We ran optB88-vdW//r2SCAN+rVV10 on the reaction Hf(NMe2)4 → C8H23HfN4* + H* (by C-H scission; Hf(NMe2)4 = tetrakis(dimethylamido)hafnium) at a full inhibitor layer of (dimethylamino)trimethylsilane (bound by SiMe3(NMe2) → SiC5H14N* + ½ H2; 2.2 per nm²), less one molecule per cell, on bare Ru(10-10) slab (in-plane cell area 0.92 nm²) (remark: not checked against measurements; crowded by its periodic images; its electronic state is in doubt; r2SCAN+rVV10's magnetism here may be an artefact) and found that its reaction barrier from the adsorbed state is 0.59 eV. We ran r2SCAN+rVV10 on tris(tert-butoxy)(hydroxy)silane adsorbed on a full inhibitor layer of (dimethylamino)trimethylsilane (bound by SiMe3(NMe2) + H* → SiC3H9* + C2H7N; 2.8 per nm²), less one molecule per cell, on a-SiO2 slab with 4.1 surface OH per nm² (in-plane cell area 1.45 nm²) (remark: not checked against measurements; one patch of a glass that a learned potential made; the slab has a lower form) and found that its molecular adsorption energy (negative if bound) is -0.93 eV.